Compound	Case	Functional	Remark	Formation energy of the initial state from the neutral site and gas-phase HCl [eV]	Final-state energy on the reaction path, measured from the unreacted neutral site and isolated HCl [eV]
SiO$_{2}$/Si(001) interface with a nearby oxygen vacancy	0.0 Å into the Si from interface 1, total charge 0, reaction: among the atoms of Si-Si + HCl, a step that breaks Si-Si and Cl-H and forms Si-H, Si-H and Si-Cl	HSE06 hybrid DFT	one path at one site in one model; not checked against measurements	0.95	1.58